A surface Cu atom (bonded to 9 Cu, and to 2 C of the adsorbate; 0.1 Å below the adsorbate-free surface's top heavy atom) beside the adsorbed product of the step C5H5* → C5H4* + H* (earlier: Cp is adsorbed alone) on bare Cu(111) slab (adsorption density 1.14 nm⁻²) was studied in RPBE ΔSCF on r2SCAN+rVV10 geometries (remark: its lab check passed, but had no case like this; the product may have lower forms), where its core-level Cu 2p3/2 binding energy (from the Fermi level, calibrated to one measured line) equals 932.83 eV and its core-level Cu 2p3/2 binding-energy shift (relative to the substrate's own line) equals 0.02 eV.